Simulation summary

the gas-phase oxidative addition Co(CH2CHCH2)(CO)2 + H2O → CoH(CH2CHCH2)(OH)(CO)2 by PW6B95-D3(BJ)//ωB97X-D3(BJ) (remark: the same calculation in ωB97M-V missed its lab check on transition metals' reaction enthalpies; a species has a lower, rearranged form) -> enthalpy change from reactants to products at 298 K 98.1 kJ/mol
Ga in place of one Ir atom in the top plane of the stepped Ir(211) surface by r2SCAN+rVV10 on rescaled rev-vdW-DF2 geometries (remark: the same calculation in rev-vdW-DF2 missed its lab check on pure metals) -> Ga-on-Ir defect formation energy E_f (chemical potentials: gas-phase GaH₃ − 3/2 H₂ for Ga, elemental solid for Ir) -3.56 eV, solute segregation energy (zero at the corresponding site 4.6 Å deep, negative where this site is more stable) -1.68 eV
TaF₅⁻ formation from gaseous TaF₅(PH₃) by electron-induced dipolar dissociation with loss of PH₃⁺ by B2GP-PLYP-D3(BJ)//ωB97X-D3(BJ) (remark: not checked against measurements) -> 0 K thermochemical threshold energy 9.27 eV
loss of a neutral Ti atom on electron ionization of gaseous Ti(OH) to leave OH⁺ and 2 free electrons by r2SCAN-D4//ωB97X-D3(BJ) (remark: not checked against measurements; a ground state's spin is unsure) -> 0 K thermochemical threshold energy 18.13 eV
the gas-phase reaction TaCl4(acac) → TaCl3(acac) + Cl, acac: acetylacetonato by a collision-limit estimate on r2SCAN-D4//PBE0-D3(BJ) (remark: not checked against measurements) -> log10 of the upper limit to the high-pressure-limit rate constant (s⁻¹) at 200 °C -22.2, log10 of the upper limit to the high-pressure-limit rate constant (s⁻¹) at 300 °C -15.3, log10 of the upper limit to the high-pressure-limit rate constant (s⁻¹) at 400 °C -10.5
reaction H₂O₂ + Ga(OH)₂(OGaF₂(H₂O))(H₂O) → GaF₂(OOH)(H₂O) + Ga(OH)₃(H₂O) in water, purely implicit solvation in pure water, undissociated molecules at 1 M by LC-ωPBE-D3(BJ)/SMD//B3LYP-D4 (remark: checked against only a few measurements) -> Gibbs free energy of reaction at 25 °C 57.3 kJ/mol
OH-terminated a-WO₃ (4.1 OH/nm²) as a model for tungsten native oxide, butylphosphonic acid adsorbed, slab cell with a surface area of 1.46 nm² by r2SCAN+rVV10 (remark: one patch of a glass that a learned potential made) -> closest approach of the molecule's O to any surface H atom 1.35 angstrom, closest approach of the molecule's H to any surface O atom 1.68 angstrom, closest approach of the molecule's P to any surface H atom 2.57 angstrom, max. Δd/d0 of the molecule's O-H bonds on adsorption 3 %, total Bader charge of the adsorbed molecule 0.07 e
diamond cubic Si, Hfᵢ, charge +2, spin 1, about C3v symmetry, nucleus: Si with 4 Si at 2.35 to 2.36 Å, 5.96 Å from the atom with the most spin, mean of 3 alike by HSE06 (remark: the ground state is unsure) -> Voronoi atomic spin population ρ 0.006 electrons, net s-electron spin within the atom's projector augmented-wave sphere 0.001 electrons, Np↑ − Np↓ in the atom's PAW sphere 0.002 electrons
amorphous InGaZnO₄, O atom (bonded to 2 In and 2 Zn; 3.16 Å from the defect) at an O vacancy holding one H (charge +1; as H on metal; the missing O was bonded to 1 In, 1 Ga and 1 Zn; nearest metals Zn at 2.0 Å, Ga at 2.0 Å, In at 2.5 Å, Ga at 2.7 Å and Ga at 3.1 Å) by HSE06 on r2SCAN geometries (remark: such values missed their lab check; a learned potential made the glass; the sign means little, as η is near 1) -> NQCC C_Q for ¹⁷O 1.59 MHz
amorphous In-Ga oxide (In:Ga = 1:2), H atom (neighbours Ga at 1.68 Å (which has 4 O), Ga at 1.70 Å (4 O); nearest O at 2.47 and 2.52 Å) at an O vacancy holding one H (charge 0; as H on metal; the missing O was bonded to 1 In and 2 Ga; nearest metals Ga at 1.6 Å, Ga at 1.7 Å, In at 2.9 Å, Ga at 3.1 Å and Ga at 3.2 Å) by HSE06 on r2SCAN geometries (remark: a learned potential made the glass; this form is never the stable one in HSE06) -> s-channel spin population in the atom's projector augmented-wave sphere 0.002 electrons
vacuum-separated Hf₀.₅Zr₀.₅O₂ (110) slab containing 6 cation planes and constructed from the tetragonal structure (space group P42/nmc), indices based on a 3.6 × 3.6 × 5.2 Å unit cell, layered Hf/Zr ordering, 1 adsorbed NH₃ per face, 26 Å² surface cell by r2SCAN+rVV10 (remark: not checked against measurements) -> bulk energy of the parent phase with respect to monoclinic P21/c bulk 94.9 meV per cation
non-crystalline In-Zn oxide of metal composition In:Zn = 1:2, O atom (bonded to 2 In and 2 Zn; 3.01 Å from the defect) at an O vacancy (charge 0; the missing O was bonded to 2 In and 3 Zn; nearest metals Zn at 2.0 Å, In at 2.0 Å, Zn at 2.1 Å, In at 2.2 Å and Zn at 2.5 Å) by r²SCAN (remark: not checked against measurements; a learned potential made the glass; it may ionize in a larger cell; with the core hole its sign may differ) -> initial-state oxygen 1s core-electron binding energy minus its mean value in the film without defects -0.49 eV, initial-state oxygen 1s core-electron binding energy minus that of the same atom without the defect 0.12 eV
a single Ru adatom on Ta(110) with Si in a quarter of its top layer by r2SCAN+rVV10 (remark: the added element's arrangement is assumed) -> energy change upon incorporation by exchange with a surface atom -0.403 eV
V_O near the SiO₂/Si₀.₅Ge₀.₅(001) interface, Si₀.₅Ge₀.₅ strained to Si, interface 2, 3.0 Å into a-SiO₂, site CN = 2 (Si), εF at VBM of Si₀.₅Ge₀.₅, μ set by the O₂ molecule by HISS (remark: one site in one model; not checked against measurements) -> defect formation energy E_f for q = 0 6.64 eV
gaseous vinyltrimethylsilane (SiMe3(vinyl)), C atom (bonded to H, C and Si), isolated, in vacuum by RPBE ΔSCF on r2SCAN+rVV10 geometries -> vacuum-referenced C 1s core-level binding energy calibrated against one experimental peak 289.70 eV, C 1s binding energy shift relative to C bonded to 4 H in gas-phase CH₄ -1.14 eV
reaction Ti(N(CH3)2)3Cp(g) + 2 [Al(N(CH3)2)3]2(g) → Al3Ti(s) + AlCp(g) + 15 CH3NCH2(g) + 15/2 H2(g) by ωB97M(2) with measured sublimation enthalpies and rev-vdW-DF2's formation energy of the solid (remark: the same calculation in ωB97M-V missed its lab check) -> change in enthalpy on reaction, ΔH, at 298 K 25.36 eV
gas-phase dissociative electron attachment e⁻ + IrCp(CO)(NH3) → Ir(CO)(NH3)⁻ + Cp by r2SCAN-D4//ωB97X-D3(BJ) (remark: not checked against measurements) -> 0 K thermochemical threshold energy 2.24 eV
transition state for WF₆ + SiH(OSiH₃)₃ → W(Si(OSiH₃)₃)F₅ + HF in the gas phase, singlet path; second reactant: a molecular model of a hydride; surface modeled: silica by ωB97X-D3(BJ) -> breaking W–F bond length 2.12 angstrom, W-F Mayer bond order (breaking bond) 0.55, breaking H–Si bond length 1.83 angstrom, H-Si Mayer bond order (breaking bond) 0.24, r_W–Si (forming bond) 2.80 angstrom, W–Si Mayer bond order (forming bond) 0.60
Au (space group Fm3̄m), unsupported 0.48-nm-thick nanosheet with (111) faces, made, number of atomic layers: 2, T: 300 K, transport axis: [101̄] by RPBE on rescaled r2SCAN geometries (remark: not checked against measurements) -> width-normalised ballistic conductance for a chemical potential shift of -0.2 eV 5.48 G₀/nm, width-normalised ballistic conductance for a chemical potential shift of -0.1 eV 5.83 G₀/nm, width-normalised ballistic conductance for a chemical potential shift of +0.1 eV 6.05 G₀/nm, width-normalised ballistic conductance for a chemical potential shift of +0.2 eV 6.05 G₀/nm
H interstitial in an amorphous In-Ga mixed oxide (In:Ga = 1:5 by moles of metal) by HSE06 (relaxed in HSE06) (remark: a learned potential made the glass; probably too shallow; leaves out levels buried in the valence band) -> standard deviation over sites of the occupied Kohn-Sham level of H, charge -1 0.21 eV
non-crystalline HfO₂ with 6.7 surface OH groups per square nanometer, reaction Ta(NMe2)5 → Ta(NMe2)4* + NMe2* (with one of the surface's OH pulled off it and onto the Ta, so that the unit has no bond to the surface; Ta(NMe2)5 = pentakis(dimethylamido)tantalum), slab cell with a surface area of 1.19 nm² by optB88-vdW//r2SCAN+rVV10 (remark: r2SCAN+rVV10 missed its lab check on barriers; one patch of a glass that a learned potential made) -> apparent barrier (transition state vs. separated reactants) -0.36 eV
(101̄4) MgCl₂, reaction Mg(CH3)* + Cl* + CH4(g) → Mg(CH3)2* + HCl(g) at a top Mg atom (originally bonded to 5 Cl), A = 1.56 nm² per surface cell by rev-vdW-DF2//r2SCAN+rVV10 (remark: not checked against measurements) -> reaction energy for uptake of the ligand 2.80 eV
initially bare MgO(100), after adsorbing 5.7 HBr per nm², 1.41 nm² cell by r2SCAN+rVV10 (remark: a rebuilt layer, which a real surface needn't reach) -> back bonds broken per computational cell 10
reaction Ni(CH2CHCH2)Cp(g) + 13/5 Al(C2H5)3(g) → NiAl(s) + 8/5 Al(C2H5)2Cp(g) + 23/5 C2H4(g) + 33/10 H2(g) by rev-vdW-DF2 (remark: this method missed its lab check, putting depositions too far uphill) -> reaction energy from total electronic energies 2.06 eV, reaction Gibbs energy at 200 °C with all gaseous species at partial pressures of 1 bar -2.20 eV, reaction Gibbs energy at 300 °C with all gaseous species at partial pressures of 1 bar -2.93 eV, reaction Gibbs energy at 400 °C with all gaseous species at partial pressures of 1 bar -3.65 eV